Simulation summary

[HSE06] CoIrTe₆ (R3̄): calculated electronic band gap = 0.0 eV
[HSE06] Al₂SiTe (I4̄2d): calculated electronic band gap = 1.6 eV
[HSE06] C13H6CrO5 (P-1): calculated electronic band gap = 2.0 eV
[r²SCAN] Ti₄V₃ (P2₁/m): calculated electronic band gap = 0.0 eV
[r²SCAN] As₃Ca₂Zn₂ (C2/m): calculated electronic band gap = 0.5 eV
[HSE06] BaRu₂Sb₂ (I4/mmm): calculated electronic band gap = 0.0 eV
[r²SCAN] AuIrLa₆Ru₂ (R3): calculated electronic band gap = 0.0 eV
[HSE06] K2Ca2BiP (P4mm): calculated electronic band gap = 1.7 eV
[HSE06] Ba₂CuO₇Si₂ (P4̄2₁m): calculated electronic band gap = 3.9 eV
[r²SCAN] MnN₄WZn₂ (I4̄2m): calculated electronic band gap = 1.2 eV
[HSE06] rhombohedral chromium(III) selenide: calculated electronic band gap = 0.0 eV
[r²SCAN] Fe₄Ga₁₁Zn (P2/m): calculated electronic band gap = 0.1 eV
[HSE06] CdCu₂GeS₂Te₂ (C2): calculated electronic band gap = 1.1 eV
[HSE06] VP₃O₉ (vanadium(III) metaphosphate) (P2₁2₁2₁): calculated electronic band gap = 3.5 eV
[HSE06] Br₃Cs₆FH₂ (C2/m): calculated electronic band gap = 4.2 eV
[HSE06] La₄O₄SSe₂ (Amm2): calculated electronic band gap = 2.5 eV